r²SCAN shifted to the HSE06 gap predicts that CoFeAlSe4 (P4122) has a computed onset above band gap of 0.06 eV, an onset of direct absorption at 10 per μm of 1.91 eV, a direct absorption at 589 nm of 24 per μm and an efficiency of an ideal solar cell 0.5 μm thick by direct absorption of 25.2 %.